* a-SiO₂ with 4.1 surface OH sites per nm², etch step (*O)3SiCl + HCl(g) + H2O(g) → (*O)2SiCl2 + *OH + H2O(g) (HCl breaking the Si-O back bond, with H2O as the proton's relay), reacting Si initially has nearest neighbors O at 1.60, 1.62 and 1.64 Å and Cl at 2.04 Å and loses its bond to the one at 1.64 Å, 1.45 nm² cell: r²SCAN+rVV10 (remark: this method missed its lab check on barriers; one patch of a glass that a learned potential made; one site of one small amorphous model; the reference surface relaxed to a lower form; the surface is metastable, as it has a lower form) ΔE‡ relative to the adsorbed reactants 1.14 eV, barrier height relative to the separated reactants 0.00 eV, Ea,rev (from adsorbed products) 1.73 eV